r2SCAN+rVV10 gives YBi2Cu2O4 (I4/mmm, no. 139) a volume per atom of 16.2 Å³ per atom.
the study of adsorption in HSE06+D4 (starting from r2SCAN+rVV10's structures) gives the (100) LiNiVO4 surface (P4_122, no. 91) (slab: large) a HSE06-D4 adsorption energy of N2 of -0.25 eV.